First-principles data

compound  case  method  remark  net Bader charge on the atoms originating from the gas, with the products adsorbed [e]
α-quartz SiO2(0001) with 9.7 F per nm²  etch step (*O)2SiF2 + FNO(g) → (*O)SiF3 + *ONO (FNO breaking the Si-O back bond), 1.44 nm² cell  r2SCAN+rVV10  charges from the smooth valence density  -0.50